First-principles data

a free-standing (100) film of 6 cation layers cut from antipolar orthorhombic (Pbca) Hf0.5Zr0.5O2, indexed on a 10.0 × 5.2 × 5.1 Å cell, Hf and Zr in alternate planes, with 1 HF taken up on each face per 27 Å² cell
functional: r2SCAN on r2SCAN+rVV10 geometries
remark: not checked against measurements
surface energy per unit area (mean of both faces, relative to the crystal and free HF at 0 K): 0.54 J/m²
relative energy ΔE taking the bulk m-phase (P21/c) and isolated HF at 0 K as zero: 190.3 meV per cation
parent-crystal ΔE vs. bulk monoclinic (P21/c): 40.9 meV per cation

antipolar Pbca ZrO2 (100) slab in vacuum (6 cation layers), orientation referred to a 10.1 Å × 5.3 Å × 5.1 Å cell, in-plane strain εxx = εyy = +1.5%, uncovered faces
functional: HSE06 on r2SCAN+rVV10 geometries
remark: not checked against measurements; it may have no barrier to the lower form; only metastable
surface energy per unit area (mean of both faces, relative to the equally strained crystal): 1.65 J/m²
energy with respect to strain-free monoclinic bulk (P21/c): 554.2 meV per cation
absolute vacuum-level difference between the two surfaces: 0.00 eV